Compound  Space group  Method  Total magnetic moment per atom [Bohr magnetons per atom]
Cu4Si5S8  I-4m2  hybrid DFT (HSE06)  0.00
MgThAsN  P4/nmm  DFT (r2SCAN)  0.00
TiAlN2  R-3m  r2SCAN+rVV10  0.00
Sc3GeB  P4/mbm  DFT (r2SCAN)  0.00
Al2GaLiO5  Ima2  DFT (r2SCAN)  0.00
SnSiO4  P21/c  DFT (r2SCAN)  0.00
PbAg2Na4Br4Cl4  I4/mmm  r2SCAN+rVV10  0.00
Ta5As4  I4/m  DFT (r2SCAN)  0.00
Cs3VTe4  Pnma  r2SCAN+rVV10  0.00
RuMgSe4  P2_1/c  DFT (r2SCAN)  0.00
Zr3Hf3N8  Pmmn  hybrid DFT (HSE06)  0.00
Ni3CoFe2  Cmmm  DFT (r2SCAN)  1.64